crystal; symmetry; functional; CBM effective mass [m₀]
tetragonal In2GaAl2As5; I-4m2, #119; DFT (r2SCAN); 0.07
monoclinic Tl2Ga2S3Se; Cm, #8; vdW-DF-C09; 0.63